First-principles data

Q: What does rev-vdW-DF2 give for Mo(N(CH3)2)4 adsorbed on Mo(110) precovered with 9.1 C per nm² (1.75 nm² cell) (remark: the surface itself rearranges; the layer rearranges into a lower form than its reference; it may split as it lands; the layer has a lower arrangement that the search missed; may include a further rebuilding of the surface)?
A: The shortest molybdenum-molybdenum bond from adsorbate to surface is 2.67 Å, the nearest-neighbour N_ads–Mo_surf distance is 2.11 Å, the maximum Mo-N bond length within the adsorbate is 2.13 Å, the maximum C-N bond length within the adsorbate is 1.48 Å and the adsorbate Mo–C bond length is 2.62 Å.

Q: What does rev-vdW-DF2 give for MoO(NH)Cl4 adsorbed on Mo/N-terminated β-Mo2N(001)?
A: The shortest molybdenum-molybdenum bond from adsorbate to surface is 2.73 Å, the nearest-neighbour Cl_ads–Mo_surf distance is 2.44 Å, the nearest-neighbour N_ads–Mo_surf distance is 1.99 Å, the nearest-neighbour O_ads–Mo_surf distance is 2.05 Å, the maximum Mo-Cl bond length within the adsorbate is 2.70 Å and the adsorbate Mo–N bond length is 1.89 Å.